Simulation summary

According to DD-PBE0 on HSE06 geometries, O on As's site in zinc-blende GaAs (F-43m) (charge 0, spin 1/2, about C3v symmetry, nucleus: As with 4 Ga at 2.45 to 2.46 Å, 6.21 Å from the atom with the most spin, mean of 3 alike) (remark: this charge is never the stable one) has a quadrupole coupling constant e²qQ/h of ⁷⁵As of -2.34 MHz and a N↑ − N↓ in the atom's Voronoi cell of 0.017 electrons.
According to PBEsol on HSE06 geometries, a pair made of an As dopant on a Si site and a vacancy on the O sublattice (As(Si)–V(O)) in α-quartz silicon dioxide (P3₂21, No. 154) (charge 0, spin 1/2, about C1 symmetry, nucleus: As with 3 O at 1.77 to 1.78 Å, part of the defect, 2.93 Å from the atom with the most spin) has a quadrupole coupling constant e²qQ/h of ⁷⁵As of -147 MHz and a N↑ − N↓ in the atom's Voronoi cell of 0.178 electrons.
At the PBEsol on HSE06 geometries level, a pair made of an As dopant on a Si site and an O dopant on a C site (As(Si)–O(C)) in 4H-silicon carbide (4H polytype, charge +2, spin 1/2, on the hexagonal site of C and the quasi-cubic site of Si, about Cs symmetry, nucleus: As with 3 C at 1.90 Å, part of the defect and with the most spin) shows a quadrupole coupling constant e²qQ/h of ⁷⁵As of -12.5 MHz and a N↑ − N↓ in the atom's Voronoi cell of 0.388 electrons.
At the r2SCAN on HSE06 geometries level, an As dopant on an O site (As(O)) in beta-gallia (charge +2, spin 1/2, on the O site with 3 Ga at a mean 1.91 Å, about C1 symmetry, nucleus: As with 1 O at 1.83 Å and 2 Ga at 2.31 to 2.48 Å, part of the defect and with the most spin) (remark: this charge is never the stable one) shows a quadrupole coupling constant e²qQ/h of ⁷⁵As of -329 MHz and a N↑ − N↓ in the atom's Voronoi cell of 0.540 electrons.
According to PBEsol on HSE06 geometries, a substitutional As dopant (As(C)) in carbon (Fd3̄m, No. 227) (charge 0, spin 1/2, about C3v symmetry, nucleus: As with 4 C at 1.77 to 1.79 Å, part of the defect and with the most spin) (remark: the cell is far too small for this state) has a quadrupole coupling constant e²qQ/h of ⁷⁵As of -19.0 MHz and a N↑ − N↓ in the atom's Voronoi cell of 0.062 electrons.
At the PBEsol on HSE06 geometries level, an As dopant on an O site (As(O)) in m-hafnium dioxide (charge 0, spin 1/2, on the O site with 3 Hf at a mean 2.08 Å, about C1 symmetry, nucleus: As with 4 Hf at 2.46 to 2.79 Å and 3 O at 2.59 to 2.79 Å, part of the defect and with the most spin) (remark: this charge is never the stable one) shows a quadrupole coupling constant e²qQ/h of ⁷⁵As of 249 MHz and a N↑ − N↓ in the atom's Voronoi cell of 0.514 electrons.
According to PBEsol on HSE06 geometries, a pair made of a substitutional As dopant and a F interstitial defect (As(Si)–Fᵢ) in diamond cubic silicon (Fd3̄m, No. 227) (charge +1, spin 1/2, about Cs symmetry, nucleus: As with 4 Si at 2.39 to 2.42 Å, part of the defect, 2.4 Å from the atom with the most spin) (remark: this charge is never the stable one; probably depends on the cell's size) has a quadrupole coupling constant e²qQ/h of ⁷⁵As of -29.4 MHz and a N↑ − N↓ in the atom's Voronoi cell of 0.040 electrons.
At the r2SCAN on HSE06 geometries level, an As dopant on a N site (As(N)) in alpha-gallium(III) nitride (charge +1, spin 1/2, about C1 symmetry, nucleus: As with 4 Ga at 2.28 to 2.36 Å, part of the defect and with the most spin) shows a quadrupole coupling constant e²qQ/h of ⁷⁵As of 188 MHz and a N↑ − N↓ in the atom's Voronoi cell of 0.322 electrons.
According to DD-PBE0 on HSE06 geometries, an As dopant on a N site (As(N)) in wurtzite aluminum nitride (P6₃mc, No. 186) (charge +3, spin 1/2, about C1 symmetry, nucleus: As with 1 N at 1.97 Å and 4 Al at 2.28 to 2.53 Å, part of the defect and with the most spin) has a quadrupole coupling constant e²qQ/h of ⁷⁵As of -373 MHz and a N↑ − N↓ in the atom's Voronoi cell of 0.509 electrons.